Computed values

Calculations on N incorporated on the O sublattice (N_{O}) in Sr2Sb2O2Se3 in C2/m with HSE06 hybrid DFT (remark: By its imaginary polar vibration the perfect crystal would distort at 0 K, and these numbers are for the undistorted form) yield a (0/-1) defect level above the top of the valence band of 0.00 eV and a (0/-1) defect level below the bottom of the conduction band of 1.16 eV.

Calculations on a H interstitial (H_{i}) in Ti3O3N2 in Cmcm with HSE06 hybrid DFT yield a (+1/0) defect level above the top of the valence band of 2.72 eV and a (+1/0) defect level below the bottom of the conduction band of 0.01 eV.